Calculated properties

optPBE-vdW gives orthorhombic Ti6Mo2AlCo3 in Cmmm, No. 65 (remark: doubtful: it includes the strain energy of another functional's geometry) an E_mix (ref. Ti3MoAl2 and Ti3MoCo2, both Cmmm) of 42.77 meV per atom.